lanthanum sulfide (space group P-4m2) was studied in r2SCAN+rVV10, where its D_calc equals 4.77 g cm⁻³ and its cohesive energy (E_coh) equals 6.01 eV/atom. Experiment gives La2S3 (cubic Ce2S3 type, I-43d) a density of 5.01 g/cm³ (X-ray density from lattice constants, X-ray diffraction). Experiment gives La2S3 (phase not stated) a cohesive energy of 6.04 eV per atom (heats of formation).

Within r2SCAN+U, the (10-1) surface of Lu5Cu3O12 (space group Pc) (remark: may be polar) is found to have a specific surface energy of 1.10 J/m2.

MnTe2 (space group P-3m1) was studied in r2SCAN with spin-orbit coupling in second variation, where its r2SCAN orbital moment on the atom with the largest magnetic moment equals 0.053 μB.

Y2CoSe2F4 (space group P-3m1) was studied in r2SCAN+rVV10, where its computed Eg equals 1.27 eV.